MnFeBO4 (Pnma); PBE+U; energy of formation: -2.23 eV per atom